Simulation summary

compound & symmetry & system & method & remark & result \\
\hline
rhombohedral LaAlO$_3$ & - & substitutional manganese on the aluminum site, total magnetic moment 3 μB for q = +1 and 4 μB for q = 0 & DD-r2SCAN + one-dimensional multiphonon theory with HSE06 coupling & the carrier changes its orbital on the way; such values missed their lab check badly, and real capture can be far faster & hole capture cross-section σ$_p$ at 300 K via direct multiphonon emission, defect charge q = 0 before capture 8.5e-21 cm² \\
alpha-Al$_2$O$_3$ & - & complex formed by substitutional germanium on the aluminum site and an oxygen monovacancy, total magnetic moment 1 μB for q = 0 and 0 μB for q = -1 & r2SCAN + one-dimensional multiphonon theory with HSE06 coupling & depends on where the coupling is taken; such values missed their lab check badly, and real capture can be far faster & σ$_n$ (direct multiphonon, 300 K, q = 0) 1.5e-15 cm² \\
anatase TiO2 & I41/amd & Mn on Ti's site, net spin 2 μB at charge +1 and 3 μB at charge 0 & r2SCAN + one-dimensional multiphonon theory with HSE06 coupling & the same atoms are lower as another defect; the spin is unsure; may be a broken-symmetry spin state; the host also self-traps holes; from an extrapolated curve; such values missed their lab check badly, and real capture can be far faster & hole capture cross-section σ$_p$ at 300 K via direct multiphonon emission, defect charge q = 0 before capture 1.7e-17 cm² \\
monoclinic HfO$_2$ & - & complex formed by substitutional yttrium on the hafnium site and hydrogen at an interstitial site, spin magnetic moments of 1 and 0 μB in charge states -1 and -2, respectively, metastable in charge state -2 & HSE06 + one-dimensional multiphonon theory & one charge is never the lowest (negative U); the pair isn't bound at some charges; one charge would lose its carrier to a band; such values missed their lab check badly, and real capture can be far faster & σ$_n$ (direct multiphonon, 300 K, q = -1) 2.4e-19 cm²; σ$_n$ (direct multiphonon, 150 K, q = -1) 5.3e-22 cm²; σ$_n$ (direct multiphonon, 450 K, q = -1) 3.1e-18 cm²; direct multiphonon rate coefficient for electron capture at T = 300 K into the defect with initial charge q = -1 2.2e-12 cm³/s; apparent activation energy for thermally activated electron capture, from σ$_n$(T) near 300 K, capture at charge -1 0.19 eV \\